Computed values

- CeSr6O8 [Fm-3m, no. 225]: r²SCAN electron density of states mass 31 m_e, effective density of conduction states at 300 K 4.3e+21 per cm³, distance to the next conduction band 0.35 eV, hole mass 5.4 m_e, hole density of states mass 22 m_e, effective density of valence states at 300 K 2.7e+21 per cm³
- MnCu4Si2S7 [C2, no. 5]: r²SCAN electron density of states mass 6.6 m_e, effective density of conduction states at 300 K 4.2e+20 per cm³, distance to the next conduction band of its spin 0.11 eV, hole mass 1.4 m_e, hole density of states mass 3.3 m_e, effective density of valence states at 300 K 1.5e+20 per cm³